Q: What does r2SCAN ΔSCF on r2SCAN+rVV10 geometries give for a surface Ru atom (bonded to H and 9 Ru; 1.2 Å below the adsorbate-free surface's top heavy atom) beside the adsorbed product of the step NH3 → NH2* + H* (NH3 dissociates at a bond to H) on Ru(0001), with a quarter layer of O in hcp hollows (2×2) (coverage 0.99 per nm²) (remark: the product may have lower forms)?
A: The core-level Ru 3d5/2 binding energy (from the Fermi level, calibrated to one measured line) is 279.52 eV, the core-level Ru 3d5/2 binding-energy shift (relative to the substrate's own line) is -0.47 eV, the initial-state part of the Ru 3d5/2 shift (relative to the substrate's own line) is -0.38 eV and the final-state (screening) part of the Ru 3d5/2 shift (relative to the substrate's own line) is -0.09 eV.